Calculated properties

crystal, symmetry, theory, result
Ce₂PuO₆, "P3̄m1, trigonal", r2SCAN meta-GGA, electron density-of-states effective mass 9.1 m₀; effective DOS N_c (T = 300 K) 6.9e+20 cm^-3; ΔE to next CB (same spin) 0.02 eV; energy distance to the bottom of the conduction band of opposite spin 0.07 eV; m_h* 9.0 m₀; density-of-states mass m_d* for holes 5.1 m₀
Tl₂SrZrSe₄, "P2/m, monoclinic", r²SCAN shifted to the HSE06 gap with spin–orbit coupling, refractive index at 589 nm for light polarized almost perpendicular to the bc plane 3.27; refractive index along the b axis at 589 nm 3.49; n at 589 nm along the indicatrix axis 4° from the crystallographic c axis 4.35
CoGaRhO4, P4122, r²SCAN+U shifted to the HSE06 gap, photon energy hν at the 1 per micron onset of direct absorption 3.68 eV; calculated offset of the absorption onset above the band gap 0.17 eV; photon energy hν at the 10 per micron onset of direct absorption 4.05 eV; direct-transition absorption coefficient α(589 nm) 0.00 per μm; limiting efficiency of a 0.5-micrometre-thick solar cell based on the direct absorption spectrum 0.6 %
Ni3ZrS3, R-3, r2SCAN meta-GGA, electric field gradient V_zz at Ni 3.95 ×10²¹ V/m²; η_Q(Ni) 0.08; Ni quadrupolar coupling constant C_Q (absolute value) 15.5 MHz; highest Ni NQR frequency 7.75 MHz; electric field gradient V_zz at Zr 0.59 ×10²¹ V/m²; η_Q(Zr) 0.00